First-principles data

PBEsol (partly with r2SCAN force constants) + T-matrix and Boltzmann transport predicts that interstitial B in rutile GeO2 [P42/mnm] (charge +3, no free-carrier scattering, 1e20 defects/cm³, averaged over directions) (remark: the same calculation in r2SCAN missed its lab check on dopants that give free carriers; the defect's scattering is probably a little low) has a 300 K lattice thermal conductivity with phonon MFPs boundary-limited to 20 nm of 11.1 W/(m·K), a 300 K lattice thermal conductivity with phonon MFPs boundary-limited to 100 nm of 18.1 W/(m·K) and a 300 K lattice thermal conductivity with phonon MFPs boundary-limited to 1000 nm of 26.5 W/(m·K).

rev-vdW-DF2 gives the band of the Mo-O stretch of O bonded to Mo and Si (one mode per cell) at the reacting site after the step MoO2Cl2 → MoO2Cl* + Cl* on p(2×2) asymmetric-dimer phase of bare Si(100) (1.2 nm² supercell) (remark: the product may have lower forms) a harmonic vibrational frequency of 585 cm^-1.

harmonic transition-state theory on r2SCAN+rVV10//rev-vdW-DF2 predicts that SiH<sub>2</sub>I<sub>2</sub>* → SiH<sub>2</sub>I* + I* on Ru/Si-terminated RuSi(110) (CsCl-type) with 5.1 I per nm² already adsorbed (0.97 nm² surface supercell) (remark: the same calculation in rev-vdW-DF2 missed its lab check on clean surfaces' barriers; the barrier may be too low, as DFT didn't follow the whole path) has a log₁₀ of the forward rate constant k<sub>f</sub> (s⁻¹) at 200 °C of 4.1, a log₁₀ of the forward rate constant k<sub>f</sub> (s⁻¹) at 300 °C of 5.5, a log₁₀ of the forward rate constant k<sub>f</sub> (s⁻¹) at 400 °C of 6.5, a log10 k<sub>b</sub> (s⁻¹ per site, unit coverages) at 300 °C of 2.5 and a log₁₀ of the reaction probability per gas-surface collision at 300 °C, without blocking by the layer of -7.2.

HISS gives S on O's site next to a vacancy of O in beta-Ga2O3 [C2/m] (on the O site with 3 Ga neighbours at a mean 1.91 Å and the O site with 3 Ga neighbours at a mean 1.87 Å, net spin 1 μB at charge +1 and 0 μB at charge 0, in a metastable form at charge +1) (remark: one charge is never the lowest (negative U)) a generalised configuration coordinate offset ΔQ between the +1 and 0 charge states of 3.68 amu^½ Å and a maximum atomic displacement between charge states +1 and 0 of 0.30 Å.

r2SCAN+rVV10 gives Sc/P co-doped orthorhombic Pbcn HfO<sub>2</sub> with 6.25% Sc and 6.25% P on the cation sites (fully relaxed, single Hf<sub>28</sub>Sc<sub>2</sub>P<sub>2</sub>O<sub>64</sub> SQS) (remark: not checked against measurements) a relative energy with respect to the ferroelectric Pca2_1 phase of 52.4 meV per formula unit.

RPBE predicts that Cu substituting for Ni at the Σ3 (111)[1-10] symmetric tilt grain boundary in fluorite NiSi2 (one solute atom per 0.88 nm²) (remark: not checked against measurements) has an energy change on moving the solute from a substitutional site in bulk NiSi<sub>2</sub> to the most stable segregation site of -0.60 eV.

r2SCAN+rVV10 predicts that the reaction Ge-Ge + H2S → Ge-SH + H-Ge of one molecule with one Ge-Ge bond in GeSe glass (representative site, Ge–Ge bond 2.6 Å, attacked Ge bound to 3 Se and 1 Ge, leaving Ge bound to 2 Se and 1 Ge at 94° and 103° to the bond) (remark: not checked against measurements; a learned potential made the glass; other bonds change too) has a pre-reaction complex (PRC) formation energy from the free gas molecule and the empty glass host of 0.80 eV.

ωB97M-V//r2SCAN+rVV10 predicts that the ligand transfer F* + SiCl4 → Cl* + SiFCl3, which hands Cl to a top Ga atom (originally bonded to 5 F; already with 2 Cl in place of as many F) on fivefold site of GaF<sub>3</sub>(01-12) (surface unit cell of 2.01 nm²) (remark: not checked against measurements; other bonds change too; the ligand ends on another atom) has an energy of the separated products relative to the separated reactants of -0.89 eV and a desorption energy of the product molecule of 0.18 eV.

RPBE//r2SCAN+rVV10 gives the ligand transfer F* + TiCl4 → Cl* + TiFCl3, which hands Cl to a top Al atom (originally bonded to 2 O and 2 F) on fluorinated α-Al<sub>2</sub>O<sub>3</sub>(0001) with 10.2 F/nm² (surface unit cell of 1.37 nm²) (remark: r2SCAN+rVV10 missed its lab check on barriers; a higher saddle may lie on the way; a lower path may exist; a more strongly bound state lies off this path; the starting site has a lower form) an effective barrier including desorption, defined as the largest rise from any state to a later state of 0.33 eV.

LAK on r2SCAN geometries gives an H atom (neighbours Ga at 1.59 Å (which has 4 O), Zn at 1.81 Å (3 O); nearest O at 2.74 and 2.75 Å; H at 2.20 Å) at an O vacancy holding two H (charge 0; as two H on metals; the missing O was bonded to 2 Ga and 1 Zn; nearest metals Ga at 1.8 Å, Ga at 2.1 Å, Zn at 2.1 Å, Ga at 3.5 Å and Zn at 3.7 Å) in amorphous Ga-Zn-O with Ga:Zn = 1:1 (remark: such values missed their lab check, which had only other elements; a learned potential made the glass) a ²H C_Q of 0.100 MHz and an EFG asymmetry parameter η of 0.05.

ωB97M-V/SMD//B3LYP-D4 with no outer waters predicts that aqueous [WO3Cl2]³⁻ (trigonal bipyramidal, doublet) has a W–Cl Wiberg bond index of 0.45, a lowest W–oxo Wiberg bond index of 1.15 and a highest W–oxo Wiberg bond order of 1.30.

r²SCAN gives in-plane Co diffusion along the coincidence interface between Cu(111) and Si-terminated 3C-SiC(111) (commensurate 13:9 interface supercell, rotated 13.9°, SiC strained -1.4%/-1.4%) (remark: this method missed its lab check; an idealized interface) a segregation energy relative to the most stable site in bulk Cu (negative = favourable) of -0.26 eV.